With rev-vdW-DF2 on r2SCAN+rVV10 geometries, we obtain for the reaction Hf-O + HBr → Hf-Br + H-O of one molecule with one Hf-O bond in amorphous Hf2Si2O5N2 (at one 1.97 Å bond picked as typical, with the attacked Hf bonded to 4 O and 2 N, and the leaving O to 2 Hf at an angle of 132° to the bond) (remark: the same calculation in r2SCAN+rVV10 missed its lab check on reaction energies; a learned potential made the glass; other bonds change too; the search is unsure in glasses with a metal; the molecule falls apart with no barrier; the attacked bond doesn't fully break) a reaction energy (from the free gas and the empty glass, negative if favourable) of 0.91 eV.